Simulation summary

With r²SCAN+rVV10, we obtain for the reaction [C4H11O3P]* + Ru(dmbd)(CO)3 → [C4H11O3P]Ru(dmbd)(CO)2* + CO (Ru(dmbd)(CO)3 = tricarbonyl(2,3-dimethylbutadiene)ruthenium) at a full inhibitor layer of butylphosphonic acid (bound by BuPO3H2 → PC4H10O3* + ½ H2; 5.7 per nm²), less one molecule per cell, on clean Ru(0001) (1.57 nm² cell) (remark: a spectator ligand has slipped on or left its metal; the reference layer relaxed to a lower form) a qB(reacting O, TS) from Bader charge analysis of -1.46 e, a qB(reacting Ru, TS) from Bader charge analysis of 0.90 e and a qB(reacting C, TS) from Bader charge analysis of 1.12 e.